Simulation summary

Within MACE-MPA-0 (machine-learned potential), tetragonal NaBaZrBiO6 (space group P42/mmc) is found to have a highest zone-centre vibration of the computed cell of 744.0 cm⁻¹ and an energy relative to the F-43m order of -0.791 meV/atom.
Within PBE+U, monoclinic K2Co2Ta4O13 (space group C2/m) is found to have a largest spin moment on one atom of 2.730 μB.
Within PET-OMat-S (machine-learned potential), cubic AgRu3 (space group Pm-3m) (remark: without LO-TO splitting) is found to have a highest zone-center phonon of 215 cm⁻¹.
WSeO6 (space group P4mm) (on the lattice of WMoO6) was studied in PBEsol (remark: doubtful), where its mean distance to the nearest neighbour equals 1.784 Å.
rhombohedral Pb5Zr3Ti2O15 (space group R3m) (under biaxial strain of +2.4% in the (0001) plane) was studied in PBE, where its volume equals 15 Å³ per atom.
hexagonal NbVN2 (space group P-6m2) was studied in PBE, where its mean Fermi velocity equals 2.406 10⁵ m/s.
LaAl6 (space group Pm-3m) was studied in r2SCAN (remark: doubtful: the average over energy may be far from the value at the Fermi level itself, and can even change the other way), where its density of states within about 0.2 eV of the Fermi level equals 2.125 states/eV per atom.
tetragonal KLaZrTiO6 (space group I-4) (under biaxial strain of +3% in the (001) plane) was studied in r2SCAN, where its strain normal to the (001) plane equals -1.896 %.